First-principles data

WMo3Te8 (Imm2), +0.75% uniaxial strain along [001]
functional: rVV10
distance from tungsten to the furthest atom in its first coordination sphere: 2.770 angstrom
⟨ε⊥⟩: -0.198 %

In2AlAs2Sb (Imm2)
functional: revPBE
lowest optical phonon frequency at Γ (imaginary shown as negative): 47.71 cm-1

HfWO5 (I4mm)
functional: r2SCAN+rVV10
remark: doubtful
orientationally averaged effective hole mass (harmonic average): 1.577 m_0

InGaAl2O6 (Cm)
functional: PET-OMat-S (machine-learned potential)
average volume per atom: 11.2 Å^3/atom

Ba2ZrSnO6 (P4/mmm), P4/mmm order with 33% unlike pairs
functional: PET-OMat-S (machine-learned potential)
average volume per atom: 14.9 Å^3/atom

LaAgZr2O6 (P4/mmm), at 8 GPa
functional: PBE
unit-cell edge length a: 4.022 angstrom
c-axis lattice parameter: 8.324 angstrom
calculated density: 6.477 g/cm^3
average nearest-neighbor distance ⟨dNN⟩: 2.193 angstrom
Zr-site bond length averaged over the 6 nearest neighbours: 2.054 angstrom

HfSnO4 (Cmmm)
functional: SCAN
E_form: -2.88 eV atom⁻¹

SnSiWO6 (R3)
functional: PBE
average volume per atom: 13.3 Å^3/atom

BaZrGe2O7 (Imma)
functional: PBEsol
average volume per atom: 11.7 Å^3/atom

ScGa3O6 (R3)
functional: PBE
average volume per atom: 10.5 Å^3/atom

Ga4PAs2Sb (Cm)
functional: GFN1-xTB (tight binding)
average volume per atom: 24.8 Å^3/atom

Ni8GeSi7 (Pm)
functional: PBEsol
remark: doubtful: it includes the strain energy of another functional's geometry
E_form: -0.55 eV atom⁻¹